Simulation summary

When the aqueous conversion of [Ti(C6H4O2)(OH)3(H2O)]⁻ (distorted octahedral, singlet, ligand bound by 2 phenolic O) to [Ti(C6H4O2)(OH)3]⁻ (trigonal bipyramidal, singlet, ligand bound by 2 phenolic O) (balanced by liquid water; ligand, in any protonation state: catecholate) is calculated with ωB97M-V/SMD//B3LYP-D4 with no outer waters (remark: not checked against measurements), the change in standard Gibbs free energy at 25 °C is -5.2 kJ/mol.

We ran r²SCAN-D4/SMD//B3LYP-D4 with no outer waters on the aqueous conversion of [Zn(H2O)6]²⁺ (octahedral, singlet) to [Zn(H2O)5]²⁺ (trigonal bipyramidal, singlet) (water gained or lost referenced to the liquid) (remark: not checked against measurements) and found that its change in standard Gibbs free energy at 25 °C is 18.5 kJ/mol.

We ran LC-ωPBE-D3(BJ)/SMD//B3LYP-D4 with no outer waters on the aqueous conversion of [As(C3H2O4)(OH)4]⁻ (trigonal bipyramidal, singlet, ligand bound by 1 carboxyl O) to [AsO2(C3H3O4)(OH)]⁻ (tetrahedral, singlet, ligand bound by 1 carboxyl O, protonated at carboxyl O) (balanced by liquid water; ligand, in any protonation state: malonate) (remark: not checked against measurements) and found that its change in standard Gibbs free energy at 25 °C is 4.4 kJ/mol.

When the aqueous conversion of [Ni(C3H2O4)2(H2O)2]²⁻ (octahedral, triplet, ligand bound by 4 carboxyl O) to [Ni(C3H2O4)2(H2O)3]²⁻ (octahedral, triplet, ligand bound by 3 carboxyl O) (balanced by liquid water; ligand, in any protonation state: malonate) is calculated with LC-ωPBE-D3(BJ)/SMD//B3LYP-D4 with no outer waters (remark: not checked against measurements), the change in standard Gibbs free energy at 25 °C is 28.5 kJ/mol.

We ran LC-ωPBE-D3(BJ)/SMD//B3LYP-D4 with no outer waters on the aqueous conversion of [Ce(C2H4NO2)(OH)(H2O)5]⁺ (distorted dodecahedral, doublet, ligand bound by 1 amine N and 1 carboxyl O) to [Ce(C2H4NO2)(OH)(H2O)4]⁺ (pentagonal bipyramidal, doublet, ligand bound by 1 amine N and 1 carboxyl O) (balanced by liquid water; ligand, in any protonation state: glycinate) (remark: not checked against measurements) and found that its change in standard Gibbs free energy at 25 °C is -3.7 kJ/mol.

We ran ωB97M-V/SMD//B3LYP-D4 with no outer waters on the aqueous conversion of [Fe(CH3N5)2(OH)2(H2O)2]⁺ (distorted octahedral, sextet, ligand bound by 2 ring N, protonated at ring N ×2) to [Fe(CH2N5)(CH3N5)(OH)(H2O)3]⁺ (octahedral, sextet, ligand bound by 2 ring N, protonated at ring N) (balanced by liquid water; ligand, in any protonation state: 5-aminotetrazolate) (remark: not checked against measurements) and found that its change in standard Gibbs free energy at 25 °C is -0.8 kJ/mol.

We ran ωB97M-V/SMD//B3LYP-D4 with 12 explicit outer waters and a learned potential's vibrations on the aqueous conversion of [TiOF(H2O)4]⁺ (octahedral, singlet) to [TiF(OH)2(H2O)3]⁺ (octahedral, singlet) (water gained or lost referenced to the liquid) (remark: not checked against measurements; unsure by about 10 kJ/mol) and found that its change in standard Gibbs free energy at 25 °C is 19.0 kJ/mol.

We ran ωB97M-V/SMD//B3LYP-D4 with no outer waters on the aqueous conversion of [Ti(SO3)(OH)2(H2O)2] (distorted octahedral, singlet, ligand bound by 2 O) to [Ti(SO3)(OH)2(H2O)3] (octahedral, singlet, ligand bound by 1 O) (balanced by liquid water; ligand, in any protonation state: sulfite) (remark: not checked against measurements) and found that its change in standard Gibbs free energy at 25 °C is 27.3 kJ/mol.

We ran ωB97M-V/SMD//B3LYP-D4 with no outer waters on the aqueous conversion of [CoF4(H2O)2]⁻ (octahedral, singlet) to [CoF4(H2O)]⁻ (trigonal bipyramidal, quintet) (water gained or lost referenced to the liquid) (remark: not checked against measurements) and found that its change in standard Gibbs free energy at 25 °C is -10.2 kJ/mol.

We ran LC-ωPBE-D3(BJ)/SMD//B3LYP-D4 with no outer waters on the aqueous conversion of [Ti(C4H5NO4)(OH)2(H2O)] (distorted octahedral, singlet, ligand bound by 1 amine N and 2 carboxyl O) to [TiO(C4H5NO4)(H2O)3] (pentagonal bipyramidal, singlet, ligand bound by 1 amine N and 2 carboxyl O) (balanced by liquid water; ligand, in any protonation state: iminodiacetate) (remark: not checked against measurements) and found that its change in standard Gibbs free energy at 25 °C is 15.6 kJ/mol.

When the aqueous conversion of [Pb(C3H4N2)(H2O)3]²⁺ (distorted seesaw, singlet, ligand bound by 1 ring N, protonated at ring N) to [Pb(C3H4N2)(H2O)2]²⁺ (trigonal pyramidal, singlet, ligand bound by 1 ring N, protonated at ring N) (balanced by liquid water; ligand, in any protonation state: imidazole) is calculated with r²SCAN-D4/SMD//B3LYP-D4 with no outer waters (remark: not checked against measurements), the change in standard Gibbs free energy at 25 °C is 7.0 kJ/mol.

When the aqueous conversion of [Bi(C2H8N2)(H2O)5]³⁺ (capped trigonal prismatic, singlet, ligand bound by 2 amine N) to [Bi(C2H8N2)(H2O)6]³⁺ (dodecahedral, singlet, ligand bound by 2 amine N) (balanced by liquid water; ligand, in any protonation state: ethylenediamine) is calculated with ωB97M-V/SMD//B3LYP-D4 with 12 explicit outer waters and a learned potential's vibrations (remark: not checked against measurements; unsure by about 10 kJ/mol), the change in standard Gibbs free energy at 25 °C is 1.0 kJ/mol.

When the aqueous conversion of [TiO(C2H3O2)(OH)2(H2O)2]⁻ (distorted octahedral, singlet, ligand bound by 1 carboxyl O) to [Ti(C2H3O2)(OH)4]⁻ (trigonal bipyramidal, singlet, ligand bound by 1 carboxyl O) (balanced by liquid water; ligand, in any protonation state: acetate) is calculated with LC-ωPBE-D3(BJ)/SMD//B3LYP-D4 with no outer waters (remark: not checked against measurements), the change in standard Gibbs free energy at 25 °C is -14.8 kJ/mol.

When the aqueous conversion of [MoO2(H3SiO4)(OH)(H2O)2] (distorted octahedral, singlet, ligand bound by 1 O, protonated at O ×3) to [MoO2(H3SiO4)(OH)] (tetrahedral, singlet, ligand bound by 1 O, protonated at O ×3) (balanced by liquid water; ligand, in any protonation state: silicate) is calculated with LC-ωPBE-D3(BJ)/SMD//B3LYP-D4 with no outer waters (remark: not checked against measurements), the change in standard Gibbs free energy at 25 °C is -17.1 kJ/mol.

When the aqueous conversion of [Sb(SO4)(OH)(H2O)2] (seesaw, singlet, ligand bound by 1 sulfuryl O) to [Sb(HSO4)(OH)2(H2O)] (seesaw, singlet, ligand bound by 1 sulfuryl O, protonated at sulfuryl O) (balanced by liquid water; ligand, in any protonation state: sulfate) is calculated with r²SCAN-D4/SMD//B3LYP-D4 with no outer waters (remark: not checked against measurements), the change in standard Gibbs free energy at 25 °C is -3.7 kJ/mol.

When the aqueous conversion of [Ni(H2NSO3)(H2O)5]⁺ (octahedral, triplet, ligand bound by 1 amide N) to [Ni(H2NSO3)(H2O)4]⁺ (octahedral, triplet, ligand bound by 1 amide N and 1 sulfuryl O) (balanced by liquid water; ligand, in any protonation state: sulfamate) is calculated with r²SCAN-D4/SMD//B3LYP-D4 with no outer waters (remark: not checked against measurements; a structure keeps a stray imaginary mode), the change in standard Gibbs free energy at 25 °C is 17.9 kJ/mol.